Ba5Sb2O2 (P4/mmm); r2SCAN+rVV10; CBM effective mass: 0.30 m_e